The 96 O atoms in amorphous InGaZnO4 of low density (5.53 g/cm³) (defect-free, quenched sample 8) was studied in LAK on r²SCAN geometries (remark: such values missed their lab check; a learned potential made the glass), where its mean absolute ¹⁷O quadrupolar coupling constant C_Q over all sites equals 3.69 MHz, its ⟨abs(C_Q)⟩ of ¹⁷O over the 57 sites with 3 metal–O bonds each equals 4.55 MHz and its ⟨abs(C_Q)⟩ of ¹⁷O over the 39 sites with 4 metal–O bonds each equals 2.44 MHz.